Calculated properties

| Compound | Case | Theory | Remark | Segregation energy from its most stable site in bulk Mo (negative if bound) [eV] |
|---|---|---|---|---|
| interstitial O impurity in the Σ23 (5 -14 3)/(-5 -13 6) asymmetric boundary of bcc Mo, misorientation angle 40.5° | site ranked 73 of 86 from the most stable by a learned potential, 0.66 solute atoms per nm² | GGA-PBEsol | not checked against measurements; it moved off that site as it relaxed | -1.08 |